Simulation summary

gaseous AlCl2(iPr-amd) (iPr-amd: N,N'-diisopropylacetamidinato) was studied in PBE0-D3(BJ), where its Al-Cl distance (centre to ligand) equals 2.111 Å, its Al-N distance (centre to ligand) equals 1.893 Å, its intrinsic atomic orbital charge on the central Al equals 1.05 e and its Bader charge on the central Al equals 2.46 e.
the transition state of the gas-phase ligand exchange SiCl4 + AlH(CH3)2 → SiHCl3 + Al(CH3)2Cl (singlet path, step 2 of 2) was studied in ωB97X-D3(BJ), where its Al-Cl distance (bond that the reaction forms) equals 2.25 Å and its Al-Cl Mayer bond order (bond that the reaction forms) equals 0.68.
Within ωB97X-D3(BJ), the transition state of the gas-phase ligand exchange TiCpCl3 + Al(CH3)3 → Ti(CH3)CpCl2 + Al(CH3)2Cl (step 2 of 2 along the singlet reaction coordinate) is found to have a Al-Cl distance (bond that the reaction forms) of 2.16 Å and a Al-Cl Mayer bond order (bond that the reaction forms) of 0.90.
gaseous AlCl2(OSiMe3)⁻ (doublet, anion of: dichloro(trimethylsiloxo)aluminium) was studied in ωB97X-D3(BJ), where its Al-Cl distance (center to ligand) equals 2.206 Å, its Al-O distance equals 1.740 Å, its Cl-Al-Cl angle equals 106 degrees, its smallest Cl-Al-O angle equals 107 degrees and its largest Cl-Al-O angle equals 108 degrees.
Within PBE0-D3(BJ), gaseous AlCl2(StBu) is found to have a Al-Cl distance (centre to ligand) of 2.089 Å, a Al-S distance (centre to ligand) of 2.148 Å, an intrinsic atomic orbital charge on the central Al of 0.91 e and a Bader charge on the central Al of 2.34 e.
Within ωB97X-D3(BJ), the gas-phase ligand-exchange TS for WCl6 + AlI3 → WCl5I + AlClI2 (S = 0 pathway) is found to have a Al-Cl distance (forming bond) of 2.29 Å and a Al-Cl Mayer bond order (forming bond) of 0.64.
Within ωB97X-D3(BJ), gaseous AlCl2(NHMe)⁺ (doublet, cation of: dichloro(methylamido)aluminium) is found to have a Al-Cl distance (center to ligand) of 2.032 Å, a Al-N distance of 1.924 Å, a Cl-Al-Cl angle of 138 degrees and a Cl-Al-N angle of 111 degrees.
the reactant complex of the gas-phase ligand exchange AlCl3 + SiH3N(CH3)2 → Al(N(CH3)2)Cl2 + SiH3Cl (singlet) was studied in ωB97X-D3(BJ), where its Al-Cl distance (bond that the reaction breaks) equals 2.12 Å, its Al-Cl Mayer bond order (bond that the reaction breaks) equals 1.10, its Si-N distance (bond that the reaction breaks) equals 1.81 Å, its Si-N Mayer bond order (bond that the reaction breaks) equals 0.85, its Al-N distance (bond that the reaction forms) equals 1.98 Å and its Al-N Mayer bond order (bond that the reaction forms) equals 0.62.